Computed values

| Crystal | Symmetry | Case | Functional | Remark | Result |
|---|---|---|---|---|---|
| gas-phase proton-transfer reaction Ta(NH$_{2}$)F$_{4}$ + NH$_{3}$ → Ta(NH$_{2}$)$_{2}$F$_{3}$ + HF | - | - | r²SCAN-D4//ωB97X-D3(BJ) | the same calculation in ωB97M-V missed its lab check on transition metals' reaction enthalpies | reaction enthalpy at 298 K 82.2 kJ/mol |
| CoSi$_{2}$ | Fm$\bar{3}$m | chlorine atoms randomly occupying cobalt lattice sites, 2.9 per 100 lattice sites, or 9% of the Co sites | DFT (PBEsol) | many defects may have changed form on relaxing | shortest distance from Cl to the nearest Cl 3.02 Å; shortest distance from Cl to the nearest Co 3.05 Å; shortest distance from Cl to the nearest Si 2.14 Å; shortest distance from Co to the nearest Co 3.67 Å; shortest distance from Co to the nearest Si 2.18 Å; shortest distance from Si to the nearest Si 2.40 Å |
| amorphous Ga-Zn-O with Ga:Zn = 5:1 | - | O atom (bonded to 2 Ga and 1 Zn; 3.71 Å from the defect) at interstitial H (charge -1; as H on metal; nearest metals Ga at 1.6 Å, Ga at 1.6 Å, Ga at 2.9 Å, Ga at 3.0 Å and Ga at 3.3 Å) | LAK on r²SCAN geometries | such values missed their lab check; a learned potential made the glass; usually not the lowest form at this charge | quadrupole coupling C_Q of ¹⁷O 5.56 MHz |
| adsorbate-free Rh (111) facet | - | C atom (in C2H6Al; bonded to 3 H and Al, and to Rh of the surface) of the adsorbed product of the step AlMe3 → AlMe2* + Me*, coverage 1.01 per nm² | RPBE ΔSCF on r²SCAN+rVV10 geometries | its lab check passed, but had no case like this; the product may have lower forms | core-level C 1s binding energy (from the Fermi level, calibrated to one measured line) 283.63 eV |
| gas-phase proton-transfer reaction BI$_{2}$CH$_{3}$ + HI → BI$_{3}$ + CH$_{4}$ | - | - | ωB97X-D3(BJ) | - | activation entropy at 298 K and 1 bar (from separated reactants, singlet path) -162.6 J/(mol K); zero-point contribution to the activation enthalpy (from separated reactants, singlet path) 3.9 kJ/mol |
| amorphous In-Ga-Zn oxide (In:Ga:Zn = 1:1:2) | - | O atom (bonded to 2 Ga and 1 Zn; 3.10 Å from the defect) at an O vacancy (charge +2; the missing O was bonded to 4 Zn; nearest metals Zn at 2.2 Å, Zn at 2.5 Å, Zn at 2.6 Å, Ga at 3.3 Å and Ga at 3.6 Å) | HSE06 on r²SCAN geometries | such values missed their lab check; a learned potential made the glass | quadrupole coupling C_Q of ¹⁷O 5.63 MHz |
| interstitial Cl in amorphous In-Ga-Zn oxide (In:Ga:Zn = 1:3:6) | - | - | DD-PBE0 | a learned potential made the glass; not checked against measurements; a lower hop is often missed; one hop doesn't show how mobile it is | standard deviation over sites of the lowest single-hop barrier (charge -1, Cl moves to another place) 0.28 eV |
| Ta | Im$\bar{3}$m | unsupported (111) film with a thickness of 2.96 nm, made, 31 atomic layers, 300 K, current along [10-1], by projection on atomic spheres | r2SCAN meta-GGA | magnetic here, unlike the bulk, perhaps spuriously; functionals differ widely on its moments | share of the ballistic conductance (layer 1 from the top) 2.7 %; share of the ballistic conductance (layer 2 from the top) 2.6 %; share of the ballistic conductance (layer 3 from the top) 1.9 %; share of the ballistic conductance (layer 4 from the top) 2.9 %; share of the ballistic conductance (layer 5 from the top) 2.8 %; share of the ballistic conductance (layer 6 from the top) 3.0 % |
| amorphous In-Zn-O with In:Zn = 2:1 | - | In atom (bonded to 5 O at 2.05 to 2.27 Å), defect-free, quenched sample 3 | HSE06 on r²SCAN geometries | such values missed their lab check, which had only other elements; a learned potential made the glass | quadrupole coupling C_Q of ¹¹⁵In -223 MHz |
| amorphous In-Ga-Zn oxide (In:Ga:Zn = 10:1:1) | - | In atom (neighbours O at 2.03, 2.07, 2.14, 2.21 and 2.28 Å; nearest metal In at 3.08 Å; 2.16 Å from the defect) at an O vacancy (charge +2; the missing O was bonded to 4 In; nearest metals In at 2.1 Å, In at 2.2 Å, In at 2.5 Å, In at 2.6 Å and Zn at 3.4 Å) | HSE06 ΔSCF on r²SCAN geometries | not checked against measurements; a learned potential made the glass; without the cell's charged background, about 0.2 eV higher per unit of positive charge | core-level In 3d binding-energy shift (relative to its element's mean in the defect-free film) 0.39 eV |
| GaAl3P4 | P-43m | Hf on Al's site, an ordered alloy | r²SCAN with HSE06 band edges + a polaron self-interaction correction | this method missed its lab check on levels | zero phonon line (hole capture at charge 0) 1.74 eV; relaxation energy (hole capture at charge 0) 0.10 eV; emission width at 300 K (hole capture at charge 0) 0.17 eV |
| a-SiO$_{2}$ with 4.1 surface OH sites per nm² | - | band of the Si-O stretch of O bonded to Mo and Si (mixed with the Si-O stretch of OH bonded to Si; 2 modes per cell) at the reacting site after the step O-H* + (O)2MoCl3* → (O)3MoCl2* + HCl (earlier: MoCl5 binds at O-H and loses Cl as HCl, then the grafted group loses Cl as HCl to another O-H), 1.5 nm² cell | rev-vdW-DF2 | one small patch, and a learned potential made the glass; the product may have lower forms | mean length of the stretching bonds 1.647 Å |
| orthorhombic (Pca2_1) Hf$_{0.5}$Zr$_{0.5}$O$_{2}$(001) ferroelectric capacitor with Mo(110) electrodes at zero bias | - | 8 cation planes thick, ordered alloy, bcc Mo strained to fit the film, abrupt single-domain model, polarization counted from cubic fluorite, with V in place of all the outermost cations and 1/2 O added for each outermost cation at its top interface, polarized away from the top interface, planes counted from the interface that the polarization points away from | r²SCAN+rVV10 | not checked against measurements | density of states at the Fermi level in cation plane 7 0.0075 per eV per cation; density of states at the Fermi level in cation plane 8 0.16 per eV per cation |
| Si-O bond breaking by HF(aq) in SiO$_{2}$ modeled as a Si(OH)F$_{2}$-OSiH$_{3}$ cluster | - | 4 further explicit waters, etchant at 1 mol/L, associative path | ωB97M-V/C-PCM//B3LYP-D4 | this method missed its lab check | Gibbs energy of the reactant complex relative to the separated reactants (25 °C) 25.4 kJ/mol; Gibbs energy of the first transition state relative to the separated reactants (Si-F forms and H transfer, 25 °C) 48.7 kJ/mol; Gibbs energy of the intermediate relative to the separated reactants (adduct, 25 °C) 15.6 kJ/mol; Gibbs energy of the second transition state relative to the separated reactants (Si-O breaks and H transfer, 25 °C) 35.5 kJ/mol; Gibbs energy of the product complex relative to the separated reactants (25 °C) 29.7 kJ/mol |
| the reactant complex of the gas-phase protolysis CoCl2 + H2O2 → Co(OOH)Cl + HCl | - | quartet | ωB97X-D3(BJ) | - | Co-Cl distance (bond that the reaction breaks) 2.17 Å; Co-Cl Mayer bond order (bond that the reaction breaks) 0.91; H-O distance (bond that the reaction breaks) 0.98 Å; H-O Mayer bond order (bond that the reaction breaks) 0.93; Co-O distance (bond that the reaction forms) 2.11 Å; Co-O Mayer bond order (bond that the reaction forms) 0.31 |
| tungsten thermal ALD on the W(110) surface by alternating W(CH$_{3}$)$_{6}$ and N$_{2}$O pulses | - | doses: 10 Pa for 2 s then 100 Pa for 10 s, with 5 s purges | a mean-field microkinetic model on optB88-vdW//rev-vdW-DF2 (worse than guessing on published processes) | this model missed its lab check; the model has no sink for the precursor's carbon, so any that stays limits growth; saturation is unsure, as dense layers rebuild the surface; self-limited growth | net W growth per cycle (300 °C) 2.0 atoms/nm²; net W growth per cycle (400 °C) 2.0 atoms/nm² |